crystal & symmetry & system & functional & remark & result \\
\hline
β-Si3N4 & P63/m & Sb on Si's site, charge 0, spin 1/2, about Cs symmetry, nucleus: N with 3 Si at 1.71 to 1.74 Å, 4.54 Å from the atom with the most spin, mean of 2 alike & r2SCAN on HSE06 geometries & this charge is never the stable one; in a test radical the isotropic part was over 25% off the all-electron value & isotropic ¹⁴N hyperfine coupling a 5.33 MHz; axial ¹⁴N hyperfine coupling b (A∥ = a + 2b) 0.44 MHz \\
alpha-GaN & - & vacancy–iron defect pair (V$_{\mathrm{N}}$–Fe$_{\mathrm{Ga}}$), charge +2, spin 2, about Cs symmetry, nucleus: N with 3 Ga at 1.92 to 1.96 Å and 1 Fe at 1.93 Å, 1.93 Å from the atom with the most spin & DD-PBE0 on HSE06 geometries & - & isotropic ¹⁴N hyperfine coupling a 3.37 MHz; axial ¹⁴N hyperfine coupling b (A∥ = a + 2b) 0.74 MHz; quadrupole coupling eQVzz/h of ¹⁴N -0.84 MHz; net spin on the atom (in its Voronoi cell) 0.131 electrons \\
wurtzite AlN & - & silicon dopant on a nitrogen site, charge +1, spin 1, about Cs symmetry, nucleus: N with 4 Al at 1.86 to 1.89 Å, 3.05 Å from the atom with the most spin & DD-PBE0 on HSE06 geometries & - & isotropic ¹⁴N hyperfine coupling a 4.31 MHz; axial ¹⁴N hyperfine coupling b (A∥ = a + 2b) 1.41 MHz; net spin on the atom (in its Voronoi cell) 0.051 electrons \\
sinoite (Si$_{2}$N$_{2}$O) & - & hydrogen–aluminum defect pair (H$_{\mathrm{i}}$–Al$_{\mathrm{Si}}$), charge +1, spin 1/2, about C1 symmetry, nucleus: N with 2 Si at 1.77 Å and 1 Al at 1.88 Å, with the most spin & PBEsol on HSE06 geometries & - & isotropic ¹⁴N hyperfine coupling a 9.21 MHz; axial ¹⁴N hyperfine coupling b (A∥ = a + 2b) 18.9 MHz; quadrupole coupling eQVzz/h of ¹⁴N 1.58 MHz; net spin on the atom (in its Voronoi cell) 0.411 electrons \\